Computed values

(110) superlattice composed of the perovskites CaTiO3 and CaZrO3, alternating 1 and 1 cation planes, zero stress | r2SCAN+rVV10 (remark: not checked against measurements) | energy of formation from the perovskites, 0.5 CaTiO3 + 0.5 CaZrO3 91.3 meV per formula unit